DFT results

The reaction Si3H8(g) → Si3H7* + H* (dissociative adsorption) at two bonded surface atoms (bare Si and bare Si) on Si(110) slab with the remaining surface sites capped by H atoms (cell area 1.25 nm²) was studied in r2SCAN+rVV10, where its change in outward dipole moment per cell from the initial surface to the transition state equals 0.18 e Å, its Hirshfeld (stockholder) charge of the reacting H atom in the transition structure equals -0.04 e and its change in the cell's outward dipole (with the products adsorbed, from the surface before the step) equals 0.01 e Å.